When the (110) surface of AgAu3Zn2 [Cmmm] (ending in Ag over Au and, on the other side, ending in Au over Zn, Au and Zn) is calculated with DFT (r2SCAN), the mean surface energy is 0.95 J/m² and the mean tensile surface stress averaged over directions is 1.7 N/m.
We ran DFT (r2SCAN) on Ca10Al6Ge9(10-11) [R-3m, rhombohedral] (terminated by half a layer of Al over Ca2Al2 and, on the other side, terminated by half a layer of Al over 2 Ca) and found that its mean surface energy is 0.90 J/m² and its mean tensile surface stress averaged over directions is 0.5 N/m.
We ran DFT (r2SCAN) on CdBeS2(100) [Pmc21, orthorhombic] (terminated by BeS over CdS and, on the other side, terminated by CdS over BeS) and found that its mean surface energy is 0.40 J/m² and its mean tensile surface stress averaged over directions is 0.4 N/m.
When Y5AlTe4(100) [I4/m, tetragonal] (terminated by half a layer of YTe over YAl and, on the other side, terminated by half a layer of YTe over Te) is calculated with r2SCAN+rVV10, the mean surface energy is 0.90 J/m² and the mean tensile surface stress averaged over directions is 0.9 N/m.